Calculated properties

Rb3CrH6 (Fm-3m) | HSE06 | bulk modulus K 22 GPa